Simulation summary

compound; symmetry; theory; shear modulus [GPa]; Young's modulus [GPa]
CrVO4-type O₄PTl; -; r2SCAN+rVV10; 38; 97
Sc₅Te₆; C2/m; r2SCAN+rVV10; 37; 91
Ca2Ni7AlP3; I-4m2; r²SCAN; 62; 162
CuNi₂Y₆; Immm; GGA-PBEsol; 25; 65
Dy2TlN; P63/mmc; r²SCAN; 53; 133
Ag₁₆In₁₅NbSe₈Te₂₄; P1; r2SCAN+rVV10; 13; 36
BiF₄; I4₁/amd; r²SCAN; 22; 59
Sc₅Si₆; Cmmm; r²SCAN; 70; 172